DFT results

InAlAsP (No. 25); LDA; lowest zone-centre optic mode frequency (negative when imaginary) 78.97 cm⁻¹
WTiMo2S8 (No. 25); optB88-vdW; volume 18.4 Å3/atom
BiSb3Te6 (No. 8); PBE+D3(BJ) (remark: doubtful); density of states within about 0.2 eV of the Fermi energy 0.049 states/eV per atom
KAgCl2 (No. 8); r2SCAN+D3(BJ) (remark: doubtful: it includes the strain energy of another functional's geometry); heat of formation -1.31 eV per atom
PtNi3Si4 (Cmc21), +0.8% uniaxial strain along [010]; WC; density of states within about 0.4 eV of the Fermi energy 0.293 states/eV per atom; strain energy Es 0.511 meV/atom; uniaxial stress (tension positive) 1.318 GPa
Pd2GeSi (No. 123), at 8 GPa; PBE; volume 14.5 Å3/atom
Mg2MnRhNi4C2 (No. 139); PET-OMat-S (machine-learned potential) (remark: not the ground state); volume 11.5 Å3/atom
LaLuTa2O8 (C2), -3.6% biaxial strain in the (100) plane; PBE; me* 1.25 m_0
BAlSb2 (No. 160), +1% biaxial strain parallel to (0001); vdW-DF-C09; volume 24.4 Å3/atom
WMo2 (No. 164), +1% biaxial strain parallel to (0001); EAM (force field); volume 16.0 Å3/atom
Mg2TlAl (No. 216), constrained to the Mg2TlIn lattice; r2SCAN; density of states within about 0.2 eV of the Fermi energy 0.406 states/eV per atom
NbWS2Se2, 2D slab; PBE (remark: doubtful); WF 5.38 eV